| Crystal | System | Theory | Remark | Stable charge state q at EF = EV (amorphous HfO2) [e] | Stable charge state at the CBM of amorphous HfO2 [e] |
|---|---|---|---|---|---|
| defect complex V_O + 2 H near the heterointerface of an amorphous HfO2 film on amorphous SiO2 | 1.5 Å into the a-SiO2 from interface 1 | r²SCAN | one site in one model; shallow levels aren't counted; the passivant doesn't stay bonded at the defect; includes a wider rearrangement of the stack; its depth differs with its charge | 4 | 0.00 |